* Ge2Y2Te5 in P-3m1, -1.5% uniaxial strain along [1-100]: LDA m_h* (harmonic average over directions) 0.296 mₑ, elastic strain energy 1.486 meV atom⁻¹, stress along the uniaxial loading direction (positive for tension) -1.075 GPa
* LaSi2TaO8 in I-4m2, at 2.5 GPa: r²SCAN (remark: without LO-TO splitting) maximum zone-center phonon frequency (no LO-TO splitting) 1068 1/cm